First-principles data

compound	symmetry	method	result
Li4V3(CO3)6	P-1	r2SCAN+U	formation energy -1.96 eV/atom
Rb3PuSb2Te6	C2/m	r2SCAN+rVV10	distance to the next valence band of its spin 0.00 eV
monoclinic Ti₄Nb₃Mo₄	C2/m	DFT-r2SCAN	permittivity at 633 nm (ε1) -5.1; permittivity at 633 nm (ε2) 24
Ag3HS2	R-3m	DFT-r2SCAN	hole mass (in the ab plane) 3.2 m_e; hole mass (along c) 0.29 m_e
LaRhS3	Pnma	DFT-r2SCAN	shear modulus 46.3 GPa; Young's modulus 120 GPa; Poisson ratio 0.30; density 5.73 g/cm³; hydrostatic bulk modulus 98.4 GPa; universal anisotropy index 0.80
C24H20AsI	I-4	r2SCAN+rVV10	formation energy 0.04 eV/atom
Ta2Cr3Si	P63/mmc	DFT-r2SCAN	nearest neighbours (Cr–Cr) 2.34 Å; nearest neighbours (Cr–Si) 2.48 Å; nearest neighbours (Ta–Si) 2.84 Å
Mg4Ir2SnSi	P-6m2	DFT-r2SCAN	states at the Fermi level per eV per atom of its element (Ir 5d) 0.34; states at the Fermi level per eV per atom of its element (Sn 5s) 0.032; states at the Fermi level per eV per atom of its element (Sn 5p) 0.40; states at the Fermi level per eV per atom of its element (Si 3p) 0.39
rhombohedral nickel(III) fluoride	R3̄	r2SCAN+U shifted to the HSE06 gap	refractive index at 589 nm (across c) 2.37; refractive index at 589 nm (along c) 2.47
Ca2Zn5Ga	Cmcm	DFT-r2SCAN	elastic constant (C11) 103 GPa; elastic constant (C12) 28.2 GPa; elastic constant (C13) 40.3 GPa; elastic constant (C22) 109 GPa; elastic constant (C23) 33.6 GPa; elastic constant (C33) 114 GPa
C12H12Cu2N8	P21/c	r2SCAN+rVV10 shifted to the HSE06 gap	refractive index at 589 nm (at 23° from a) 1.67; refractive index at 589 nm (along b) 2.06; refractive index at 589 nm (at 19° from c) 2.15
Ti2NiN	Cmcm	DFT-r2SCAN	resistivity times mean free path along worst axis 12.5 ×10⁻¹⁶ Ω m²
hexagonal Y₃Mg₃Rh₂Ir	P6̄2m	DFT-r2SCAN	mean interband ε2 from 800 to 2500 nm 41
rhombohedral Sc₄MgRhGa₂	R3̄m	DFT-r2SCAN	resistivity times mean free path along worst axis 20.9 ×10⁻¹⁶ Ω m²
monoclinic C₁₃H₉CoN₅O₅	C2/c	r2SCAN+rVV10	electron mass (at 3° from a) 6.3 m_e; electron mass (along b) 17 m_e
hexagonal Ta₂GaB	P6₃/mmc	DFT-r2SCAN	shear modulus 119 GPa; Young's modulus 295 GPa; Poisson ratio 0.24; density 12.4 g/cm³; hydrostatic bulk modulus 187 GPa; universal anisotropy index 0.23